DFT results

* gas-phase dissociative electron attachment e⁻ + VCl3(NMe2) → VCl3 + NMe2⁻: r2SCAN-D4//ωB97X-D3(BJ) (remark: not checked against measurements) thermochemical threshold energy at 0 K 2.54 eV
* Ta substituting for Ni at the Σ3 (112)[1-10] symmetric tilt grain boundary in CsCl-type NiAl, solute coverage 1.24 atoms/nm²: GGA-PBEsol (remark: not checked against measurements) segregation energy from the same sort of site in bulk NiAl (negative if bound) (most stable site) -0.89 eV
* baddeleyite-type hafnium oxide, point defect Co_{i}, net spin moment: 1 μB for charge -2, 0 μB for charge -3: r²SCAN (remark: one charge is never the lowest (negative U); may be a broken-symmetry spin state; the host also self-traps holes; such energies were too low in their lab check) vertical emission energy if radiative (hole capture at charge -3) 3.39 eV
* rhodium (Rh) in Fm-3m, V_{Rh}–W_{Rh}, at the energy minimum of the migration path: RPBE (remark: a rival form or path lies close; the same calculation in PBEsol missed its lab check) lowest principal value of the elastic dipole (positive if it expands the crystal) -4.7 eV, middle principal value of the elastic dipole (positive if it expands the crystal) -4.7 eV, highest principal value of the elastic dipole (positive if it expands the crystal) -4.5 eV
* AsF + H⁺ + 2e⁻ channel in the electron ionization of gas-phase AsHF: PBE0-D3(BJ)//ωB97X-D3(BJ) (remark: not checked against measurements) thermochemical threshold energy at 0 K 16.36 eV
* 4H-SiC (P63mc) with Al on 2.78% of the Si sites (1.3×10²¹ cm⁻³), periodic array of neutral dopants, site beside 4 C (hexagonal), at the undoped r2SCAN lattice, site symmetry 3m, no spin-orbit coupling: TASK on r2SCAN geometries (remark: the same calculation in HSE06 missed its lab check; another form is close in energy, and other methods may prefer it) theoretical change in the band gap on doping (between the host-like band edges) -0.034 eV
* gaseous RuBr2(CO)4, name: dibromotetracarbonylruthenium: ωB97M-V//ωB97X-D3(BJ) Br 4p share of the orbital emptied by vertical ionization 89 %, Ru 4d share of the orbital emptied by vertical ionization 8 %, root-mean-square radius of the orbital emptied by vertical ionization 1.7 Å
* gaseous Hf(N(CH3)2)Cl3: ωB97X-D3(BJ) dipole moment 3.46 D
* amorphous InGaZnO4 with 6.9×10¹⁴ OH/cm², Mo(CO)6 adsorbed, 1.16 nm² supercell: r2SCAN+rVV10 (remark: not checked against measurements; one patch of a glass that a learned potential made; the slab has a lower form) molecular adsorption energy (negative if bound) -0.75 eV
* near-interface regular Ge-Ge bond in GeO2 on Ge(001), 1.1 Å into the Ge from interface 1, total charge 0, reaction: Ge-Ge + HF → Ge-F + H-Ge: r2SCAN + transition-state theory with a kT/h prefactor (remark: one path at one site in one model; more than one step, with one saddle converged; not checked against measurements) log10 of the zero-point-corrected forward rate per second (at 125 °C) -16.4, log10 of the zero-point-corrected forward rate per second (at 400 °C) -4.2, log10 of the zero-point-corrected reverse rate per second (at 125 °C) -1.5, log10 of the zero-point-corrected reverse rate per second (at 400 °C) 4.6
* the reaction CH2C* + O* → CHC* + OH* on Ru(0001): rev-vdW-DF2 (remark: not checked against measurements) reaction energy (each species adsorbed separately) 0.63 eV
* amorphous oxide with a metal composition of In:Ga:Zn = 10:1:1, In atom (bonded to 5 O and 1 H; to 5 O without the defect; 2.01 Å from the defect) at interstitial H (charge -1; as H on metal; nearest metals In at 2.0 Å, In at 2.0 Å, In at 2.5 Å, In at 3.0 Å and Zn at 3.1 Å): LAK on r2SCAN geometries (remark: such values missed their lab check, which had only other elements; a learned potential made the glass; usually not the lowest form at this charge) quadrupole coupling C_Q of ¹¹⁵In 105 MHz
* [Cu(C6H6O7)(H2O)3] in aqueous solution, octahedral, doublet, ligand bound by 1 alcohol OH and 2 carboxyl O, protonated at carboxyl O and coordinated alcohol O; ligand, in any protonation state: citrate: ωB97M-V/SMD//B3LYP-D4 with no outer waters HOMO energy -9.800 eV, LUMO energy (may be a diffuse state) -0.448 eV, continuum solvation energy -249.8 kJ/mol, dipole moment 17.80 D
* 2H-WSe2 (P63/mmc) with Ta on 12.5% of the W sites (2.0×10²¹ cm⁻³), bulk layered crystal, periodic array of neutral dopants, at the undoped r2SCAN+rVV10 lattice, no spin-orbit coupling: LAK on r2SCAN+rVV10 geometries (remark: the same calculation in HSE06 missed its lab check) theoretical change in the band gap (undoped host with as many holes in jellium) 0.001 eV
* hydroxylated α-Al2O3(0001), with 15.3 bridging OH per nm², band of the O-H stretch of hydrogen-bonded OH bonded to two Al (the 2nd highest in wavenumber of 3 such; one mode per cell) at the reacting site after the step O-H* + SiMe3Cl → O-SiMe3* + HCl, 1.4 nm² cell: GGA-PBEsol (remark: not checked against measurements; the product may have lower forms; rough, from few k-points) infrared intensity (per cell, summed over both in-plane directions) 710 km/mol
* Te in place of Cu at a Σ5 symmetric tilt grain boundary in FCC Cu (boundary plane (310), tilt axis [001]), one Te atom per 0.20 nm² of GB area, tension normal to the GB at 0 K, lateral lattice parameters fixed, 40-site bicrystal, minimum width 3.6 Å, GB spacing 12 Å: RPBE (remark: not checked against measurements) change in the ideal tensile strength from the clean boundary's -28.5 %
* the gas-phase dissociation TaHF3⁻ → TaHF2⁻ + F: ωB97M-V//ωB97X-D3(BJ) (remark: not checked against measurements) dissociation energy at 0 K 6.42 eV
* Ir(111) slab with a p(2×2) array of O adatoms in threefold fcc positions (¼ monolayer), surface O atom (bonded to H, and to Si of the adsorbate; 2.1 Å above the adsorbate-free surface's top heavy atom) beside reacted SiH3 (split into Si (on Ir and O), OH (with O from the slab, with no bond to the surface) and 2 × H (on Ir)), surface coverage 0.98 nm⁻²: r2SCAN on r2SCAN+rVV10 geometries (remark: other products may be lower) Bader charge of O (ground state) -1.44 e, Bader charge of O (with the core hole, counting its charge) -0.89 e
* amorphous oxide with a metal composition of In:Ga:Zn = 3:1:2, In atom (with a share of the trapped electrons; neighbours O at 2.22, 2.30, 2.31 and 2.42 Å; nearest metal Ga at 2.57 Å; 2.07 Å from the defect) at an O vacancy holding one H (charge -1; as H on metal; the missing O was bonded to 2 In, 1 Ga and 1 Zn; nearest metals Ga at 1.9 Å, Zn at 1.9 Å, In at 2.1 Å, In at 2.3 Å and In at 3.7 Å): LAK on r2SCAN geometries (remark: such values missed their lab check, which had only other elements; a learned potential made the glass; metals trap two of the electrons, and in HSE06 such forms are almost never as stable as charge +1) quadrupole coupling C_Q of ¹¹⁵In -311 MHz, field-gradient asymmetry η 0.35
* O dangling bond (single Si back-bond) near SiO2 on Si(001), model no. 2, 3.4 Å into the amorphous SiO2 from interface 2, total charge 0, reaction: O-H + H′2 → O-H′ + HH′: HSE (remark: one path at one site in one model; this method missed its lab check) energy of the initial state relative to the neutral passivated site alone and H2 in the gas 0.41 eV, energy of the transition state relative to the neutral passivated site alone and H2 in the gas 3.02 eV, energy of the final state relative to the neutral passivated site alone and H2 in the gas 0.38 eV
* unimolecular decomposition of Si2H3(g) to SiHSiH(g) and H(g), parent molecule: disilenyl radical: CCSD(T)//ωB97X-D3(BJ) (remark: not checked against measurements) bond dissociation energy at 0 K 2.11 eV
* monoclinic (P21/c) Hf0.5Zr0.5O2 with Al on 6.25% and Y on 6.25% of cation sites and compensating vacancies on 3.12% of O sites, zero stress, one Hf14Zr14Al2Y2O62 special quasirandom structure (SQS): r2SCAN+rVV10 density 7.474 g/cm³, effective polar phonon frequency 342 cm-1
* clean Si(100)-p(2×2) surface with asymmetric dimers, surface Si atom (bonded to 3 Si, and to C of the adsorbate; 0.2 Å below the adsorbate-free surface's top heavy atom) beside reacted AlMeCl2 (split into AlCl2 (on Si) and CH3 (on Si)), surface coverage 0.85 nm⁻²: HSE06 ΔSCF on r2SCAN+rVV10 geometries (remark: its lab check passed, but had no case like this; other products may be lower) core-level Si 2p3/2 binding energy (from the vacuum level of the adsorbate-free surface, calibrated to one measured line) 104.52 eV, core-level Si 2p3/2 binding-energy shift (relative to the substrate's own line) 0.23 eV
* amorphous TiO2 with 4.1×10¹⁴ OH/cm², tetrakis(dimethylamido)titanium adsorbed on a full inhibitor layer of bis(dimethylamino)dimethylsilane (bound by SiMe2(NMe2)2 + H* → SiC4H12N* + C2H7N; 2.0 per nm²), less one molecule per cell,, 1.46 nm² supercell: r2SCAN+rVV10 (remark: not checked against measurements; one patch of a glass that a learned potential made) molecular adsorption energy (negative if bound) -1.61 eV
* fourth transition state in the aqueous oxidation of the Ge-Te bond of GeH2(OH)-TeGeH3 (a cluster model of GeTe) by H2O2, 3 further explicit waters, etchant at 1 mol/L, multistep oxidation; at this point: 2 H transfers: ωB97M-V/SMD//B3LYP-D4 Ge-Te Wiberg bond order (bond to the leaving group) 0.83, intrinsic atomic orbital charge on the central Ge 0.80 e, intrinsic atomic orbital charge on the leaving Te 0.89 e
* titanium nitride (TiN) in Fm-3m, self-supporting film (orientation (111), thickness 1.1 nm), 9 atomic planes thick, titanium outermost on each side: PBEsol on rescaled r2SCAN geometries density of states at the Fermi level 0.715 states/(eV atom)
* gas-phase dissociative ionization e⁻ + AlCl(NEt2) → Al(NEt2) + Cl⁺ + 2 e⁻: B2GP-PLYP-D3(BJ)//ωB97X-D3(BJ) (remark: not checked against measurements) thermochemical threshold energy at 0 K 16.24 eV
* amorphous In-Ga-Zn oxide (In:Ga:Zn = 1:1:2), O atom (bonded to 1 Ga and 3 Zn; 2.72 Å from the defect) at an O vacancy (charge +2; the missing O was bonded to 2 In and 2 Zn; nearest metals Zn at 1.7 Å, In at 2.6 Å, Ga at 3.0 Å, Zn at 3.1 Å and Zn at 3.2 Å): r²SCAN (remark: such values missed their lab check; a learned potential made the glass; includes a lasting rearrangement of the glass; the sign means little, as η is near 1) quadrupole coupling C_Q of ¹⁷O -2.12 MHz, field-gradient asymmetry η 0.90
* amorphous Si2N2O surface model with NH2, OH and NH groups at respective areal densities of 1.7, 3.4 and 3.4 nm⁻², reaction O-H* + PCl3 → O-PCl2* + HCl, surface cell area 1.18 nm², p = 10 Pa: transition-state theory on optB88-vdW//r2SCAN+rVV10 (remark: r2SCAN+rVV10 missed its lab check on sticking probabilities; its edge-sharing tetrahedra may be unusually reactive; one patch of a glass that a learned potential made; the slab has a lower form; with estimated vibrations) log10 of the rate constant of the reaction from the adsorbed state in s⁻¹ (250 °C) 1.7
* 3C-silicon carbide, point defect Al_{Si}, lowest-energy structure taken separately for each charge: HSE (remark: not checked against measurements) isotropic principal value of the elastic dipole (positive if it expands the crystal) (charge -1, Fermi level at the valence band top) 5.5 eV
* monoclinic HfO2(001) on amorphous SiO2, O atom (bonded to 1 Si at 1.65 Å and 2 Hf at 2.11 to 2.37 Å; 1.6 Å from the defect's centre; 0.1 Å into the amorphous SiO2 from the interface) at an O vacancy with added 2 H (charge +2; 0.1 Å into the monoclinic HfO2 from the interface) in a stack: PBEsol ΔSCF on HSE06 geometries (remark: atoms' shifts narrowly missed their lab check; one small model of the interface) core-level O 1s binding-energy shift (relative to the same atom without the defect) 0.89 eV, initial-state part of the O 1s shift (relative to the same atom without the defect) 0.96 eV, final-state (screening) part of the O 1s shift (relative to the same atom without the defect) -0.07 eV
* gaseous tin tetrafluoride (SnF4), F atom (bonded to Sn; one of 4 alike), free gas-phase molecule: r2SCAN on r2SCAN+rVV10 geometries Bader charge of F (ground state) -0.67 e, Bader charge of F (with the core hole, counting its charge) 0.06 e